ZnGe$_2$I$_6$ (Cm, monoclinic); r2SCAN; density ρ: 4.70 g/cm³; energy relative to competing phases: 38 meV per atom; E$_{coh}$: 2.26 eV atom⁻¹
Rb$_3$Cr$_7$O$_{12}$ (C2/m, monoclinic); r2SCAN (remark: the magnetic order is undecided); maximum on-site magnetic moment: 2.42 μB; net magnetization: 0.40 T; magnetic energy difference ΔE = E$_{other}$ − E$_{FM}$ (lowest-energy other order): -63 meV per magnetic atom